r²SCAN+SOC predicts that Cs2Ag2PbF6 (C2/m) has a VB spin splitting of 0.00 meV, a linear-in-k valence-band spin-splitting parameter of 0.00 eV Å, a spin splitting of the conduction band of 0.00 meV and a spin-splitting parameter α of the conduction band of 0.00 eV Å.
r²SCAN+SOC gives CaPd$_3$O$_6$ (Cmmm) a VB spin splitting of 0.00 meV, a linear-in-k valence-band spin-splitting parameter of 0.00 eV Å, a spin splitting of the conduction band of 0.00 meV and a spin-splitting parameter α of the conduction band of 0.00 eV Å.